DFT results

| formula | symmetry | case | observed | theory | remark | ionisation energy [eV] |
|---|---|---|---|---|---|---|
| Pb3CdSSe3 | - | neutral Se-on-S antisite in a sheet, 32-atom cell | - | DFT (LDA) | doubtful | 4.9 |
| CaZnAsCl | R-3m, #166 | two-dimensional crystal, 2 layers | - | HSE06+D3 | - | 5.3 |
| cesium hexachlorostannate(IV) | P-3m1, #164 | (10-10) facet, 18.7 Å film | - | DFT-PBEsol | - | 6.3 |
| BaBiS2F | P4/nmm | (100) surface, 4.2 Å film | - | r²SCAN+SOC | - | 5.9 |
| CsAgCdTe2 | I-4m2, #119 | (100) facet, 9.1 Å film | - | DFT-HSE06 | - | 4.7 |
| Sr2Mn2SnO8 | C2/m, #12 | (110) facet, 5.2 Å film | - | DFT-PBEsol | - | 4.0 |
| Hf2ZrTiSe8 | P2/m, #10 | two-dimensional crystal, 1 layer | - | HISS+SOC | - | 6.1 |
| Rb2NbO3F | - | (100) thin film, about 10 Å thick, with Cs for the outermost Rb | - | DFT-HSE06 | - | 4.5 |
| cadmium(II) telluride | Pmmn, #59 | (100) facet, 11.5 Å film | CdTe (F-43m): ionisation energy = 5.7 eV | r²SCAN+SOC | - | 5.5 |
| RaAs2O6 | P-31m | (10-11) surface, 3.5 Å film | - | DFT-HSE06 | - | 7.8 |
| In2AlNAs2 | I-4m2, #119 | (100) facet, 4.0 Å film | - | DFT-HSE06 | - | 5.1 |
| In3Ga3SeTe5 | Cm | sheet, 1 layer | - | HSE06+D3 | doubtful | 5.5 |
| Ba2SrSeO6 | Fm-3m, #225 | (110) facet, 5.9 Å film | - | mBEEF | - | 4.4 |
| AgZnVO4 | - | (100) film, about 8 Å thick, with Se for the outermost O | - | DFT-r2SCAN | - | 5.8 |
| Ca2MnI6 | R-3, #148 | two-dimensional crystal, 1 layer | - | BEEF-vdW | - | 6.3 |
| bismuth sulfide bromide | P21/m, #11 | two-dimensional crystal, 1 layer | - | DFT (LDA) | - | 7.0 |
| Mg2AgGaS4 | I-42m | (100) surface, 14.2 Å film | - | DFT (LDA) | - | 6.2 |
| MgBeSe2 | P3m1 | (11-20) surface, 5.8 Å film | - | DFT-PBEsol | - | 5.9 |
| CaHgBr2 | R-3m, #166 | (11-20) facet, 6.2 Å film | - | DFT (LDA) | - | 5.3 |
| InGaSe3 | P21/m | sheet, 1 layer | - | DFT (LDA) | doubtful | 6.0 |
| AlSiCN | P3m1, #156 | (11-20) facet, 6.2 Å film | - | HSEsol | - | 5.8 |
| double perovskite calcium magnesium tungstate | - | (010) facet, 11.1 Å film | - | DFT-PBEsol | - | 5.7 |
| AlBNP | P3m1, #156 | (11-20) facet, 9.5 Å film | - | WC | - | 5.1 |
| Zr3TiS4Se4 | - | two-dimensional crystal | - | DFT-PBEsol | - | 5.6 |
| TaWReS6 | Cm | sheet, 1 layer | - | rVV10 | - | 5.8 |
| InGa3N3As | Cm, #8 | (010) facet, 5.2 Å film | - | r²SCAN+D4 | - | 5.4 |
| Sr2BiI | - | (11-20) thin film, about 10 Å thick (on the ordered crystal's own axes) | - | HSE03 | - | 3.8 |
| Na2AgCl3 | I4/mmm | (100) surface, 7.8 Å film | - | LAK | - | 5.6 |
| Sc2SbBi | Pbcm, #57 | (010) facet, 3.6 Å film | - | DFT-r2SCAN | - | 5.1 |
| BaAgF5 | P-1, #2 | (001) facet, 7.6 Å film | - | r²SCAN+D3(BJ)-ATM | - | 8.8 |
| Ga2Ge2O7 | P21/c, #14 | (010) facet, 9.7 Å film | - | DFT-HSE06 | - | 8.9 |
| PbSn5Te6 | C2/m, #12 | (010) facet, 13.4 Å film | - | SCAN+rVV10 | - | 4.6 |